rev-vdW-DF2 gives Ir(EtCp)(chd) adsorbed on Ir(211) precovered with 5.5 H per nm² (1.82 nm² cell, chd: 1,3-cyclohexadiene) (remark: an adsorbate's ring lies on the surface, and has nearly left its metal) a net Bader charge on the adsorbate of -0.06 e, a work function change on adsorption of -1.18 eV and a highest harmonic wavenumber of the adsorbate of 3079 cm-1.

rev-vdW-DF2 gives atomic Ni adsorbed on Al-terminated NiAl(100) a net Bader charge on the adsorbate of -1.74 e, a work function change on adsorption (one adsorbate per 1.0 nm²) of 0.16 eV and a highest harmonic wavenumber of the adsorbate of 167 cm-1.